Simulation summary

Task: estimate the r2SCAN result for an O atom (bonded to 2 Ga and 2 Zn; 3.87 Å from the defect) at interstitial H (charge +1; as a hydroxyl; nearest metals Ga at 2.3 Å, Ga at 2.6 Å, Ga at 2.7 Å, Ga at 3.1 Å and Ga at 3.3 Å) in amorphous ternary oxide containing gallium and zinc in a mole ratio of 2 to 1 (remark: such values missed their lab check; a learned potential made the glass; includes a lasting rearrangement of the glass).
Answer: ¹⁷O QCC (C_Q) 3.47 MHz and EFG asymmetry parameter η 0.37

Task: estimate the r2SCAN result for an O atom (bonded to 1 In, 1 Ga and 2 Zn; 3.31 Å from the defect) at interstitial H (charge -1; as a hydroxyl; nearest metals Ga at 2.5 Å, In at 2.7 Å, In at 3.0 Å, Ga at 3.1 Å and Zn at 3.1 Å) in In-Ga-Zn oxide (amorphous, 1:2:1 metal atomic ratio) (remark: such values missed their lab check; a learned potential made the glass; it may ionize in a larger cell; metals trap two of the electrons, and in HSE06 such forms are almost never as stable as charge +1).
Answer: ¹⁷O QCC (C_Q) -0.87 MHz and EFG asymmetry parameter η 0.73

Task: estimate the LAK on r²SCAN geometries result for an O atom (bonded to 3 Ga; 3.03 Å from the defect) at an O vacancy (charge 0; the missing O was bonded to 2 Ga and 1 Zn; nearest metals Ga at 1.5 Å, Ga at 1.6 Å, Zn at 2.3 Å, Zn at 3.3 Å and Ga at 3.6 Å) in amorphous ternary oxide containing gallium and zinc in a mole ratio of 1 to 1 (remark: such values missed their lab check; a learned potential made the glass).
Answer: ¹⁷O QCC (C_Q) 4.60 MHz

Q: What does r2SCAN give for an O atom (bonded to 1 In, 1 Ga and 1 Zn; to 1 In and 2 Ga without the defect; 3.69 Å from the defect) at interstitial H (charge +1; as a hydroxyl; nearest metals In at 2.7 Å, Zn at 2.9 Å, In at 3.0 Å, Zn at 3.0 Å and In at 3.0 Å) in In-Ga-Zn oxide (amorphous, 2:2:1 metal atomic ratio) (remark: such values missed their lab check; a learned potential made the glass; includes a lasting rearrangement of the glass)?
A: The ¹⁷O QCC (C_Q) is 4.84 MHz and the EFG asymmetry parameter η is 0.76.

Task: estimate the r2SCAN result for an O atom (bonded to 3 Ga; 2.85 Å from the defect) at an O vacancy (charge 0; the missing O was bonded to 3 Ga; nearest metals Ga at 1.5 Å, Ga at 1.7 Å, Ga at 2.9 Å, Ga at 3.0 Å and Zn at 3.5 Å) in amorphous Ga-Zn oxide (Ga:Zn = 5:1) (remark: such values missed their lab check; a learned potential made the glass).
Answer: ¹⁷O QCC (C_Q) 5.01 MHz and EFG asymmetry parameter η 0.87

Q: What does LAK on r²SCAN geometries give for an O atom (bonded to 1 In and 3 Zn; 3.18 Å from the defect) at an O vacancy holding one H (charge -1; as H on metal; the missing O was bonded to 1 In and 3 Zn; nearest metals Zn at 1.9 Å, Zn at 2.0 Å, Zn at 2.1 Å, In at 2.2 Å and Zn at 3.1 Å) in amorphous In-Zn oxide (In:Zn = 1:3) (remark: such values missed their lab check; a learned potential made the glass; it may ionize in a larger cell; metals trap two of the electrons, and in HSE06 such forms are almost never as stable as charge +1; the sign means little, as η is near 1)?
A: The ¹⁷O QCC (C_Q) is 0.94 MHz.

Task: estimate the r2SCAN result for an O atom (neighbours Ga at 1.86 Å (which has 4 O), Zn at 1.92 Å (4 O), In at 2.16 Å (6 O); 2.36 Å from the defect) at interstitial H (charge -1; as H on metal; nearest metals Zn at 1.6 Å, Ga at 1.8 Å, Zn at 2.9 Å, Ga at 3.0 Å and Ga at 3.3 Å) in In-Ga-Zn oxide (amorphous, 1:1:2 metal atomic ratio) (remark: such values missed their lab check; a learned potential made the glass; usually not the lowest form at this charge; includes a lasting rearrangement of the glass).
Answer: ¹⁷O QCC (C_Q) 5.11 MHz and EFG asymmetry parameter η 0.52

Task: estimate the HSE06 on r²SCAN geometries result for an O atom (bonded to 3 In and 1 Ga; 3.28 Å from the defect) at an O vacancy with one H 2.6 Å away (charge -1; as H on metal; the missing O was bonded to 3 In; the metals nearest to the vacant site are In at 1.7 Å, In at 1.8 Å, In at 2.3 Å, In at 3.1 Å and Ga at 3.4 Å) in In-Ga-Zn oxide (amorphous, 2:1:1 metal atomic ratio) (remark: such values missed their lab check; a learned potential made the glass; it may ionize in a larger cell; metals trap two of the electrons, and in HSE06 such forms are almost never as stable as charge +1).
Answer: ¹⁷O QCC (C_Q) -2.18 MHz